1. SiS [Pmma, no. 51]: r²SCAN volume 25.2 Å³/atom
2. Al3B8 [Fmmm, no. 69]: r²SCAN volume 8.9 Å³/atom